Task: estimate the transition-state theory with Eckart tunneling on PW6B95-D3(BJ)//ωB97X-D3(BJ) result for the insertion reaction SiH3N(CH3)2 + SiF2 → CH3N(CH3)SiH2SiHF2 in the gas phase (remark: the same calculation in ωB97M-V missed its lab check on rates; may be far slower at low pressure).
Answer: log10 rate constant (cm3 molecule-1 s-1, 100 °C, high-P limit) -23.2, log10 rate constant (cm3 molecule-1 s-1, 200 °C, high-P limit) -21.5, log10 rate constant (cm3 molecule-1 s-1, 300 °C, high-P limit) -20.3 and log10 rate constant (cm3 molecule-1 s-1, 400 °C, high-P limit) -19.4

Q: What does DFT (PBEsol) give for Al-doped polar orthorhombic HfO2 (Pca2₁) with Al on 12.5% of cation sites and charge-compensating vacancies on 3.12% of O sites ((111) film at -2% biaxial strain, one quasi-random Hf28Al4O62 cell, single domain, axis 1 the long one and 3 along the polarization as counted from fluorite) (remark: not checked against measurements; a more distorted form of the stress-free polar phase is lower)?
A: The stress-form piezoelectric constant (e33) is -3.09 C/m², the stress-form piezoelectric constant (e31) is -2.52 C/m², the stress-form piezoelectric constant (e32) is -2.21 C/m², the stress-form piezoelectric constant (e15) is -0.03 C/m² and the stress-form piezoelectric constant (e24) is 0.66 C/m².

Task: estimate the a collision-limit estimate on CCSD(T)//PBE0-D3(BJ) result for the gas-phase reaction [GaEtCl2]2 → 2 GaEtCl2 (remark: not checked against measurements).
Answer: maximum possible log10 k∞ at 200 °C, k∞ in s⁻¹ 8.1, maximum possible log10 k∞ at 300 °C, k∞ in s⁻¹ 10.2 and maximum possible log10 k∞ at 400 °C, k∞ in s⁻¹ 11.6

Task: estimate the rev-vdW-DF2 result for CH3C(CH)OH(ads) on Ru(10-15) (remark: this method missed its lab check).
Answer: reaction energy to form it from the gases CH4, H2O and H2 1.87 eV

Q: What does B3LYP-D4/C-PCM give for the transition state in the aqueous cleavage of the Si-O bond of Si(CH3)2(OH)-OH (a cluster model of a low-k organosilicate) by HF with H3O⁺ (3 further explicit waters, etchant at 1 mol/L, its parts already together, direct path with no adduct; at this point: Si-F forms, Si-O breaks and 3 H transfers)?
A: The distance between the central Si and the leaving O is 1.817 angstrom, the imag. freq. (abs. value) is 227 cm^-1, the bond-forming Si–F distance is 2.289 angstrom and the angle between the incoming and leaving groups at the reaction center is 173 deg.

Task: estimate the harmonic transition-state theory on r2SCAN+rVV10//rev-vdW-DF2 result for cyclo[C(CH3)(SiH)CHCHCHCH]* → MeCp* + SiH* on Si-terminated PtSi(011) (b < a < c) (remark: the same calculation in rev-vdW-DF2 missed its lab check on barriers).
Answer: log10 of the rate constant of the forward reaction in s⁻¹ at 200 °C 6.7, log10 of the rate constant of the forward reaction in s⁻¹ at 300 °C 7.9, log10 of the rate constant of the forward reaction in s⁻¹ at 400 °C 8.8 and log10(k_rev/s⁻¹) at 300 °C, per site at unit coverages 7.7

Task: estimate the r2SCAN with semicore states result for an O atom (bonded to 1 In, 1 Ga and 1 Zn at 1.83 to 2.11 Å) in amorphous InGaZnO_x (In/Ga/Zn molar ratio 4/2/3) (defect-free, quenched sample 6) (remark: such values missed their lab check; a learned potential made the glass; the sign means little, as η is near 1).
Answer: ¹⁷O C_Q 4.55 MHz

Q: What does r2SCAN+rVV10 give for a free-standing (001) film of 6 cation layers cut from polar orthorhombic (Pca21) HfO2 (polar axis c, 1×2 cell, with 2 × (OH⁻ added on the positive face and H⁺ added on the negative face), doped with 1 Al for Hf and 1 F for O per 52 Å² cell, dopants in the outermost cation layer at the polarization's negative face) (remark: not checked against measurements)?
A: The smallest Al-to-F distance r_min is 3.67 angstrom and the mean Δ(bond vector) far from dopants is 0.01 angstrom.

Task: estimate the r2SCAN+rVV10//rev-vdW-DF2 result for CO-precovered (3.6 nm⁻²), Si-terminated CoSi2(111) with adsorbed Si2H6 (1.12 nm² cell) (remark: the same calculation in rev-vdW-DF2 missed its lab check on clean surfaces).
Answer: E_ads (negative if bound) -0.39 eV and change in E_ads with respect to the pristine surface (positive = less strongly bound) -0.06 eV

Q: What does HSE06 on r2SCAN geometries give for an In atom (bonded to 5 O; to 6 O without the defect; 2.51 Å from the defect) at an O vacancy holding one H (charge +1; as H on metal; the missing O was bonded to 1 In and 3 Ga; nearest metals Ga at 2.0 Å, Ga at 2.3 Å, Ga at 2.4 Å, In at 2.5 Å and Ga at 3.7 Å) in amorphous InGaZnO4 (remark: such values missed their lab check, which had only other elements; a learned potential made the glass)?
A: The ¹¹⁵In nuclear quadrupole coupling constant (C_Q) is 199 MHz.

Q: What does DFT (r2SCAN) give for an O atom (bonded to 1 Ga and 2 Zn; 2.59 Å from the defect) at an O vacancy (charge +2; the missing O was bonded to 1 Ga and 2 Zn; nearest metals Zn at 2.1 Å, Ga at 2.5 Å, Zn at 2.5 Å, Ga at 2.6 Å and Ga at 3.7 Å) in amorphous Ga-Zn mixed oxide with a molar Ga-to-Zn ratio of 1:2 (remark: such values missed their lab check; a learned potential made the glass)?
A: The ¹⁷O C_Q is 4.33 MHz and the quadrupole asymmetry parameter η is 0.77.

Q: What does transition-state theory on rev-vdW-DF2//r2SCAN+rVV10 give for the reaction SiH4(g) → SiH3* + H* (dissociative adsorption) at the two atoms of one dimer (bare Si and bare Si) on clean Si0.75Ge0.25(001)-(2×1) surface, pseudomorphically strained to Si (−1.0% strain) (2.36 nm² cell) (remark: r2SCAN+rVV10 missed its lab check on barriers; one random arrangement of the alloy)?
A: The log₁₀ of the first-order rate constant for reaction from the adsorbed state, in s⁻¹, at 800 °C is 10.0 and the log₁₀ of the first-order rate constant for reaction from the adsorbed state, in s⁻¹, at 1000 °C is 10.3.

Task: estimate the harmonic transition-state theory on r2SCAN+rVV10//rev-vdW-DF2 result for SiClI* dissociation to SiI* + Cl* over the hexagonal MoSi2(10-11) surface with Si termination (remark: the same calculation in rev-vdW-DF2 missed its lab check on barriers; the surface itself rearranges).
Answer: log10 of the rate constant of the forward reaction in s⁻¹ at 200 °C 8.5, log10 of the rate constant of the forward reaction in s⁻¹ at 300 °C 9.1 and log10 of the rate constant of the forward reaction in s⁻¹ at 400 °C 9.6

Q: What does PBEsol ΔSCF on r2SCAN+rVV10 geometries give for a C atom (bonded to H and 2 C; one of 4 alike) of intact adsorbed benzotriazole on clean TiN(100) slab (coverage 0.86 per nm²) (remark: not checked against measurements)?
A: The core-level C 1s binding-energy shift (relative to C bonded to H and 2 C in gaseous benzotriazole, 1.38 and 1.40 Å from its heavy neighbours, after adding the adsorbate-free surface's work function) is -3.14 eV.

Task: estimate the DFT (r2SCAN) result for interstitial H next to interstitial O in zinc-blende SiGe [F-43m] (an ordered alloy, charge +1, C1 symmetry, atom: the defect's O, with 1 H, 1 Si and 1 Ge as neighbours) (remark: further local modes may be missing).
Answer: Einstein wavenumber ν̃_E in the stiffest direction with the remaining atoms held fixed 906 cm^-1, Einstein wavenumber along the intermediate principal axis (all other atoms fixed) 699 cm^-1 and Einstein wavenumber along the softest principal axis (all other atoms fixed) 171 cm^-1

Q: What does PBE0-D3(BJ)//ωB97X-D3(BJ) give for the gas-phase dissociative ionization e⁻ + CH4 → CH3⁺ + H + 2 e⁻?
A: The thermochemical reaction threshold ΔE(0 K) is 14.32 eV.

Q: What does r2SCAN with semicore states give for an O atom (bonded to 1 In and 2 Zn at 1.87 to 2.06 Å) in amorphous InGaZnO_x (In/Ga/Zn molar ratio 2/1/1) (defect-free, quenched sample 5) (remark: such values missed their lab check; a learned potential made the glass)?
A: The ¹⁷O C_Q is 5.11 MHz.

Task: estimate the r2SCAN+rVV10//rev-vdW-DF2 result for the reaction Mo((CH3)3CN)2(N(CH3)2)2* → Mo((CH3)3CN)2(N(CH3)2)* + N(CH3)2* on Mo(110) precovered with 4.6 H per nm² (1.75 nm² cell) (remark: the same calculation in rev-vdW-DF2 missed its lab check on clean surfaces' barriers).
Answer: intrinsic activation energy of the surface step, from the adsorbed reactant 0.72 eV, Ea,app (from the gas-phase reactant) -4.52 eV and ΔΔE_TS (covered − clean, each vs. gas phase) 0.02 eV

Task: estimate the DFT (r2SCAN) result for Hf0.5Zr0.5O2 (polar orthorhombic, No. 29) doped with Al on 12.5% of cation sites and F on 6.25% of anion sites (stress-free, one quasi-random Hf14Zr14Al4O60F4 cell, single domain, axis 1 the long one and 3 along the polarization as counted from fluorite) (remark: not checked against measurements; a more distorted form of the stress-free polar phase is lower; uncertain, as one strain is very soft).
Answer: d33 -3.1 pm/V, d31 -11.8 pm/V, d32 -0.5 pm/V, d15 -18.4 pm/V and d24 7.1 pm/V

Task: estimate the hybrid DFT (HSE06) result for a Cr substitutional in diamond-cubic germanium (remark: an unsure finite-size correction; unreliable, as a larger cell changes the relaxation energy greatly; this method missed its lab check on levels).
Answer: avg. phonon energy (e⁻ capture at q = 0) 20 meV

Q: What does r2SCAN+rVV10 give for Nd-doped polar orthorhombic HfO2 (Pca2₁) with Nd on 6.25% of cation sites and charge-compensating vacancies on 1.56% of O sites ((001) film at +2% biaxial strain, one quasi-random Hf30Nd2O63 cell) (remark: not checked against measurements)?
A: The tr(ε^S)/3 (static, relative) is 24.0, the static dielectric constant perpendicular to the film plane at constant strain is 24.8, the tr(ε∞)/3 is 4.68, the εa at fixed strain (static, long axis) is 20.6, the strain-clamped static dielectric constant εbb is 26.6 and the ε33^S (static, polar axis c) is 24.8.

Task: estimate the transition-state theory on r2SCAN+rVV10 result for the reaction imidazole → N2C3H3* + H* (by N-H scission) on clean (111) surface of copper (0.88 nm² cell, gas at 10 Pa) (remark: this method missed its lab check on sticking probabilities; assumes that the H is carried off; with estimated vibrations).
Answer: log10 of net reaction events per site per second at 150 °C, disregarding competing reactions -0.8, log10 of net reaction events per site per second at 250 °C, disregarding competing reactions -0.6, log10 of net reaction events per site per second at 350 °C, disregarding competing reactions -0.4 and log10 of net reaction events per site per second at 450 °C, disregarding competing reactions -0.3

Task: estimate the r2SCAN+rVV10 result for a surface O atom (bonded to 3 Zr; 0.4 Å below the surface's top heavy atom; one of 6 alike) of bare monoclinic ZrO2(-111).
Answer: d_min(O–Zr) 2.08 angstrom and longest O-Zr bond distance 2.27 angstrom

Q: What does DFT (r2SCAN) give for an interlayer of oxygen (7.3 atoms/nm²) sandwiched between two (001) surfaces of C49-type ZrSi2 (listed from the bottom up, close-packed rows parallel) (remark: an idealized interface; a lower structure may exist)?
A: The net Bader charge per unit area of the O is -11.1 e/nm².